{"compound": "VPdNi", "space_group": "No. 187", "method": "PBEsol", "minimum optical phonon frequency ω_min at the Γ point (imaginary modes negative) [cm-1]": -62.61}
{"compound": "TaNbCu3Ru3", "space_group": "P4mm", "system": "on the lattice of TaNbCu3Al3", "method": "PBEsol", "minimum optical phonon frequency ω_min at the Γ point (imaginary modes negative) [cm-1]": 90.54}
{"compound": "MoPt2-type WPt2", "system": "+3% (001) biaxial strain, out-of-plane dimension fixed", "method": "PET-OMAD-S (machine-learned potential)", "minimum optical phonon frequency ω_min at the Γ point (imaginary modes negative) [cm-1]": 92.65}
{"compound": "NbRhIr2", "space_group": "No. 123", "system": "with the lattice vectors of NbRhCo2", "method": "PBEsol", "minimum optical phonon frequency ω_min at the Γ point (imaginary modes negative) [cm-1]": 193.6, "phonon-limited in-plane resistivity ρab at 300 K [micro-ohm cm]": 3.844, "c-axis electron-phonon resistivity at 300 K [micro-ohm cm]": 4.171, "e-ph coupling constant": 0.172, "mean free path of electrons at 300 K [nm]": 28.57}